Simulation summary

compound  symmetry  case  lab value  method  remark  result
La4Te2Cl3  P-3m1  -  -  r2SCAN+rVV10  -  net magnetization 0.00 μ_B/atom
ordered Na0.875Li0.125SrMnH6  Cm  -  -  r²SCAN  the magnetic order is undecided  max. atomic moment 1.53 Bohr magnetons; magnetization 0.17 T; lowest energy among non-FM spin configurations, referenced to FM -1 meV per magnetic atom
berlinite-type BPO4  -  -  density = 3.069 g/cm³ (high-pressure trigonal, quartz form, X-ray density)  r2SCAN+rVV10  -  density 3.11 g/cm³; decomposition energy ΔE_d (compound minus competing phases) 18 meV/atom; cohesion energy 6.04 eV per atom
AlSe  P63/mmc  -  -  HSE06  -  calculated smallest direct gap 2.96 eV
Cs3AcF6  P21/c  -  -  r²SCAN  -  single-particle level of the hole polaron measured from the VBM 4.72 eV; self-trapping energy for holes 1.70 eV; hole polaron migration barrier 0.233 eV
(010) AgZnInS3 surface  Cm  -  -  r²SCAN  -  ionization potential 6.05 eV
Mn2FeGe3  P3  -  -  r²SCAN  -  density 7.67 g/cm³; decomposition energy ΔE_d (compound minus competing phases) 122 meV/atom; cohesion energy 3.80 eV per atom; N(E_F) 0.46 per eV per atom
YAgTe2  Cm  -  -  r2SCAN+rVV10  -  formation energy from the elements -1.01 eV per atom
CaPd3  Pm-3m  -  -  r²SCAN  -  volume per atom 17.1 Å3/atom
Nb6IrAu  Pm-3  (111) surface  -  r²SCAN  -  work function Φ 3.82 eV
Hg4BeSe5  I-4  -  -  r²SCAN  -  formation energy from the elements -0.37 eV per atom
LuNi4P2  P42/mnm  -  -  r²SCAN  -  volume per atom 12.4 Å3/atom
chalcopyrite ZnGeAs2  -  neutral zinc vacancy defect (VZn), Zn-rich  -  r2SCAN+rVV10  -  ΔE_f 2.06 eV
LaSbS  Pnma  -  -  r²SCAN  -  formation energy from the elements -1.83 eV per atom
CaIn2P2  P63/mmc  -  -  a fit to the RPA's screening (on r2SCAN's bands)  -  range-separation parameter 1.20 Å⁻¹
(110) PbBi2O6 surface  P42/mnm  -  -  r²SCAN  -  E_surf 0.44 J m⁻²